Computed values

When La on Ba's site in BaBi2B4O10 [P21/c] (in the growth that favours it most) is calculated with r2SCAN with HSE06 band edges (remark: further charges may be stable), the defect formation energy with E$_{F}$ halfway between the VBM and CBM is 0.40 eV.
We ran r2SCAN with HSE06 band edges on vanadium incorporated on the Sr sublattice in BaSr$_{3}$F$_{8}$ [Pm$\bar{3}$m] (in the growth limit that most favours this defect) and found that its defect formation energy with E$_{F}$ halfway between the VBM and CBM is 0.16 eV.